First-principles data

With DFT (r2SCAN), we obtain for Mg3Pd2Ag3 (P-62m, hexagonal) an interband ε2 at 0.5 eV of 103, an interband ε2 at 0.75 eV of 35, an interband ε2 at 1 eV of 22, an interband ε2 at 1.25 eV of 15, an interband ε2 at 1.5 eV of 7.5 and an interband ε2 at 2 eV of 4.4.
Calculations on PbAs2O6 (P-31m, trigonal) with DFT (r2SCAN) yield an effective mass of holes in the a–b plane of 0.97 m_e and a m*h,∥c of 0.39 m_e.
Calculations on Bi3O4At (P4/mmm, tetragonal) with DFT (r2SCAN) yield an electron effective mass for density of states calculations of 0.22 m_e, a CB effective density of states at 300 K of 2.6e+18 cm^-3, a ΔE to next CB of 1.77 eV, an effective mass of holes of 0.58 m_e, a density of states effective mass of holes of 2.7 m_e and an effective density of states in the valence band at 300 K of 1.1e+20 cm^-3.
With r2SCAN+rVV10 shifted to the HSE06 gap, we obtain for Li2BiSbTe4 (P2/m, monoclinic) a n(589 nm) for E ⊥ bc of 5.23, a refractive index along the c axis at 589 nm of 5.78 and a refractive index along the b axis at 589 nm of 5.93.
Calculations on LaAu3Zn (Pnma, orthorhombic) with DFT (r2SCAN) yield a resistivity × MFP, worst axis of 20.8 ×10⁻¹⁶ Ω m².
Calculations on InSn2S4 (Cmmm, orthorhombic) with DFT (r2SCAN) yield a resistivity × MFP, worst axis of 29.4 ×10⁻¹⁶ Ω m².
With DFT (r2SCAN), we obtain for MgAu3 (Cmcm, orthorhombic) an unscreened intraband plasma energy of 5.39 eV, a lowest principal unscreened plasma frequency of 4.83 eV, a plasmonic figure of merit −ε′/ε″ at 633 nm of 2.3, a solar absorptivity of the opaque material of 21 %, a T_lum (film thickness 10 nm) of 39 % and a width of the energy range where the principal components of Re ε differ in sign of 0.00 eV.
With r2SCAN+rVV10, we obtain for Y2BC (C2/m) a volume of 18.9 Å³/atom.
With DFT (r2SCAN), we obtain for WMoSi4 (P4/mmm, tetragonal) a CIELAB lightness L* of 74, a color coordinate a* of 0.00, a b* of -6 and a CIELAB chroma of 6.
With r2SCAN + spin-orbit coupling, we obtain for YWO4Br (P-1, triclinic) a spin-splitting energy ΔE (VB) of 0.00 meV, a spin-splitting parameter α of the valence band of 0.00 eV Å, a conduction-band spin splitting Δc of 0.00 meV and a spin-splitting parameter α of the conduction band of 0.00 eV Å.
With DFT (r2SCAN), we obtain for La2Mg16Al (R3m, rhombohedral) a CIELAB lightness L* of 88, a color coordinate a* of 2, a b* of 2 and a CIELAB chroma of 3.
With DFT (r2SCAN), we obtain for Y2H4S (R-3m, rhombohedral) a modulus of rigidity of 65.4 GPa, a Young's modulus (Y) of 158 GPa, a Poisson's ratio of 0.21, a volumetric mass density of 4.26 g/cm^3, a bulk modulus of elasticity of 91.0 GPa and an A^U of 0.33.
Calculations on CoMnSe2 (P-4m2, tetragonal) with r2SCAN+rVV10 yield a compression modulus of 23 GPa.
Calculations on Y2AsSe (I41/amd, tetragonal) with DFT (r2SCAN) yield an avg. Bader vol. (Y) of 15.8 Å^3, an avg. Bader vol. (As) of 33.6 Å^3 and an avg. Bader vol. (Se) of 31.9 Å^3.
Calculations on Li2PdTeO6 (Pnn2) with DFT (r2SCAN) yield a nearest-neighbour Li–O distance of 1.91 Å, a nearest-neighbour Te–O distance of 1.93 Å and a nearest-neighbour Pd–O distance of 1.98 Å.
With DFT (r2SCAN), we obtain for Pr2WC2 (P42/mnm, tetragonal) a reflectance (λ = 450 nm) of 42 %, a reflectance (λ = 550 nm) of 45 %, a reflectance (λ = 633 nm) of 48 % and a reflectance (λ = 650 nm) of 49 %.